- Ti4C3N (Pm-3m): DFT-r2SCAN DOS near E_F (about ±0.4 eV) 0.227 states/eV per atom
- corundum-type Ga2O3 (0001), 9.0-Å-thick slab: HSE06@PBE calculated E_g 4.6 eV [experiment: bulk Ga2O3 (α, corundum, R-3c): band gap = 5.1 eV]
- InCu3O2 (R-3m): MACE-MPA-0 (machine-learned potential) (remark: doubtful: it relaxed to a cell whose proportions differ from the given one's by over 8%) minimum optical phonon frequency ω_min at the Γ point (imaginary modes negative) 37.51 cm^-1
- TaWS4 (P-6m2), neutral missing S atom (V_S) (next to 3 W), 24-site supercell: r²SCAN+D3(BJ) DOS near E_F (about ±0.4 eV) 0.392 states/eV per atom
- IrNiSi2 (Pmc21): MACE-MPA-0 (machine-learned potential) K_0 178 GPa
- ordered Al0.5Ga0.5P (001) (Pmmn), 14.4-Å-thick slab: DFT-PBEsol vacuum work function 4.9 eV
- Y3ScCu4 (Im-3m): WC (remark: doubtful: it includes the strain energy of another functional's geometry) alloy formation enthalpy from the Pm-3m parent compounds YCu and ScCu 21.75 meV atom⁻¹
- NbW2 (I4/mmm), neutral Nb vacancy, 27-atom cell, W-rich: PET-OMAD-S (machine-learned potential) formation energy E_f 4.1 eV